bixbyite In₂O₃, complex of interstitial O and a substitutional Si impurity at the In site, charge 0, spin 1/2, on the In site with 6 O at a mean 2.19 Å, about C1 symmetry, nucleus: In with 6 O at 2.07 to 2.28 Å, 2.07 Å from the atom with the most spin | DD-PBE0 on HSE06 geometries (remark: this charge is never the stable one; the isotropic part lacks core polarization) | ¹¹⁵In isotropic hyperfine constant: -98.7 MHz | ¹¹⁵In anisotropic HF coupling A_aniso (A∥ = A_iso + 2A_aniso): -2.39 MHz